First-principles data

Task: estimate the r2SCAN+rVV10 result for a tetragonal PbZr₀.₅Ti₀.₅O₃(001) thin film (space group P4mm) with nickel (001) top and bottom electrodes shorted together (17 cation planes thick, ending in (Zr,Ti)O2, ordered alloy, fcc Ni strained to fit the film, abrupt single-domain model, at the interface that the polarization points away from) (remark: not checked against measurements).
Answer: area-normalised count of contacts from film titanium to electrode nickel 12.6 per nm², closest Ti(film)···Ni(electrode) contact 2.91 angstrom and average Ti(film)–Ni(electrode) contact distance 2.92 angstrom

Task: estimate the r2SCAN+rVV10 result for Al₀.₆₇Sc₀.₃₃N in the layered hexagonal phase constrained to stay flat, with P replacing 2.08% of the anions (cell and ions relaxed to zero stress, single Al₃₂Sc₁₆PN₄₇ SQS cell).
Answer: average Bader charge of Al 2.51 e, average Bader charge of Sc 1.88 e, average Bader charge of N -2.30 e and average Bader charge of P -2.18 e

Task: estimate the r2SCAN meta-GGA result for B on C's site at the Si core of the 90° Shockley partial in SiC (F-43m) (Burgers vector 1/6⟨112⟩, line along ⟨110⟩, glide plane (111), core structure: glide set, with the double-period reconstruction, one defect per 12.3 Å of line).
Answer: distance between B and its closest neighboring atom at the core, charge +1 1.88 angstrom, Löwdin charge on B at the dislocation core in charge state +1 -0.93 e, lowest-energy site to core center distance (q = +1) 0.4 angstrom and ΔV/V (Voronoi) of its most favorable site in the clean core (q = +1) 2.5 %

Q: What does r2SCAN with HSE06 band edges give for a copper interstitial defect in orthorhombic Si₂CN₄ (Aea2) (remark: a lower state may be missing)?
A: The ZPL (h⁺ capture at q = -1) is 3.36 eV, the Franck-Condon shift dFC for capture of a hole by a center of charge -1 is 1.01 eV and the photoluminescence linewidth at room temperature for recombination of a valence-band hole with the defect in charge state -1 is 0.79 eV.

Q: What does PBE0-D3(BJ)//ωB97X-D3(BJ) give for the gas-phase ligand transfer Zr(N(CH₃)₂)4 + SiH₂Cl₂ -> Zr(N(CH₃)₂)3Cl + SiH₂ClN(CH₃)₂ (remark: not checked against measurements)?
A: The H(TS) − ΣH(isolated starting reactants) at 298 K for step 2 of 2 on the singlet path is -42.8 kJ mol⁻¹.

Task: estimate the rev-vdW-DF2 result for the band of the bend of OH bonded to Si (mixed with the Si-O stretch of OH bonded to Si; motion of the slab's own bonds; the higher in wavenumber of 2 such; one mode per cell) at the reacting site before the step O-MoOCl3* + NH3 → O-MoOCl2(NH2)* + HCl (earlier: MoOCl4 binds at O-H and loses Cl as HCl) on α-cristobalite SiO2(101) with 4.9 single silanols per nm² (1.6 nm² cell) (remark: such values missed their lab check in r2SCAN+rVV10).
Answer: vibrational frequency in the harmonic approximation 933 1/cm

Q: What does RPBE give for zirconium at the Σ19 (331)[11̄0] symmetric tilt grain boundary in face-centered cubic copper (1.11 nm² per solute atom) (remark: only its sign in r2SCAN was checked against measurements)?
A: The Δ(2γ_int) per solute atom in the Rice-Wang model, solute at its most stable site on either fracture surface (negative = embrittling) is 0.10 eV.

Q: What does LAK on r2SCAN geometries give for an O atom (bonded to 1 Ga and 3 Zn; 3.69 Å from the defect) at interstitial H (charge -1; as a hydroxyl; nearest metals Ga at 2.2 Å, Ga at 2.5 Å, Zn at 2.6 Å, Zn at 2.6 Å and Zn at 2.9 Å) in amorphous Ga-Zn-O with Ga:Zn = 1:5 (remark: such values missed their lab check; a learned potential made the glass; it may ionize in a larger cell; metals trap two of the electrons, and in HSE06 such forms are almost never as stable as charge +1)?
A: The C_Q (e²qQ/h) of ¹⁷O is 3.28 MHz.